DFT results

Task: estimate the PBE0-D3(BJ) result for the gas-phase reaction InH3 + NH3 → InH2(NH2) + H2 (remark: not checked against measurements).
Answer: reaction enthalpy at 298 K -4.4 kJ/mol and reaction entropy at 298 K and 1 bar -9 J/(mol K)

Q: What does PW6B95-D3(BJ)//ωB97X-D3(BJ) give for the gas-phase addition reaction of MoO₂I₂ with Si₂H₆ giving Mo(SiH₃O)₂I₂ (remark: not checked against measurements)?
A: The reaction enthalpy at 298 K is -186.0 kJ/mol.